{"compound": "trigonal HfP2O6F2", "space_group": "No. 164", "method": "r²SCAN+rVV10", "nearest neighbours (P–O) [Å]": 1.51, "nearest neighbours (P–F) [Å]": 1.55, "nearest neighbours (Hf–O) [Å]": 2.05}
{"compound": "orthorhombic LaMgPd", "space_group": "No. 51", "method": "r2SCAN meta-GGA", "mean Bader charge (La) [e]": 1.26, "mean Bader charge (Mg) [e]": 1.00, "mean Bader charge (Pd) [e]": -2.26}
{"compound": "orthorhombic BiF3", "space_group": "No. 63", "method": "r²SCAN shifted to the HSE06 gap with spin–orbit coupling", "refractive index at 589 nm (along a)": 1.94, "refractive index at 589 nm (along b)": 1.89, "refractive index at 589 nm (along c)": 1.91, "experiment": "BiF3 (cubic, Fm-3m): refractive index 1.74 (at 589 nm); BiF3 (phase not stated): refractive index 1.74 (at 589 nm)"}
{"compound": "cubic LaY3O6", "space_group": "No. 206", "method": "r2SCAN meta-GGA", "bulk over shear modulus": 2.42, "longitudinal sound speed [km/s]": 6.47, "transverse sound speed [km/s]": 3.34, "mean sound speed [km/s]": 3.74, "Debye temperature [K]": 444, "minimum lattice thermal conductivity [W/(m K)]": 1.2}
{"compound": "SrCaCuO2Cl2", "space_group": "I4mm", "method": "r2SCAN meta-GGA", "nearest neighbours (Cu–O) [Å]": 1.95, "nearest neighbours (Ca–O) [Å]": 2.46, "nearest neighbours (Sr–O) [Å]": 2.62, "nearest neighbours (Cu–Cl) [Å]": 2.73}
{"compound": "rhombohedral Zr3N", "space_group": "No. 167", "method": "r2SCAN meta-GGA", "mean Bader basin volume (Zr) [Å³]": 20.2, "mean Bader basin volume (N) [Å³]": 12.3}
{"compound": "orthorhombic Ag2MnSbSe4", "space_group": "No. 31", "method": "r²SCAN+rVV10", "electrons per atom (filled shells, Ag 4d)": 9.8, "band centre from the Fermi level (filled shells, Ag 4d) [eV]": -3.68, "electrons per atom (filled shells, Mn 3d)": 5.3, "band centre from the Fermi level (filled shells, Mn 3d) [eV]": -3.11, "electrons per atom (filled shells, Sb 5s)": 1.8, "band centre from the Fermi level (filled shells, Sb 5s) [eV]": -9.58}
{"compound": "monoclinic Ca4IrBi", "space_group": "No. 15", "method": "r2SCAN meta-GGA", "log moment slope with log volume": -2.54, "hydrostatic bulk modulus [GPa]": 28.8}
{"compound": "Sc4IrCu2In", "space_group": "R-3m", "method": "r2SCAN meta-GGA", "bulk modulus [GPa]": 103}
{"compound": "triclinic ScPSe2S2", "space_group": "No. 2", "method": "r²SCAN+rVV10 shifted to the HSE06 gap", "refractive index at 589 nm (at 33° from c)": 2.56, "refractive index at 589 nm (at 28° from b)": 2.68, "refractive index at 589 nm (at 6° from a)": 2.91}
{"compound": "orthorhombic Dy3FeO6", "space_group": "No. 36", "method": "r²SCAN+U", "other spins edge below the valence band top [eV]": 0.20, "other spins edge above the conduction band bottom [eV]": 1.42}
{"compound": "orthorhombic K3AsSe4", "space_group": "No. 62", "method": "r²SCAN+rVV10", "formation energy [eV per atom]": -1.0}
{"compound": "orthorhombic GdMoB4", "space_group": "No. 55", "method": "r2SCAN meta-GGA", "elastic constant (C44) [GPa]": 211, "elastic constant (C55) [GPa]": 208, "elastic constant (C66) [GPa]": 209}
{"compound": "hexagonal CaCu5", "space_group": "No. 191", "method": "r2SCAN meta-GGA", "states at the Fermi level [per eV per atom]": 0.38}
{"compound": "orthorhombic Au2O3", "space_group": "No. 43", "method": "r2SCAN meta-GGA", "gap slope with pressure [meV/GPa]": 13.4, "calculated gap slope with log volume [eV]": -1.24, "calculated least direct gap slope with log volume [eV]": -1.94, "hydrostatic bulk modulus [GPa]": 92.7}
{"compound": "orthorhombic K2NaSnAs2", "space_group": "No. 72", "method": "r²SCAN+rVV10", "states at the Fermi level per eV per atom of its element (Sn 5s)": 0.37, "states at the Fermi level per eV per atom of its element (Sn 5p)": 0.062, "states at the Fermi level per eV per atom of its element (As 4s)": 0.017, "states at the Fermi level per eV per atom of its element (As 4p)": 0.40}